Calculated properties

formula, symmetry, functional, lowest optical phonon at the zone centre (negative if imaginary) [cm⁻¹]
Ag3TiS4, "P-43m, No. 215", MACE-MPA-0 (machine-learned potential), 40.65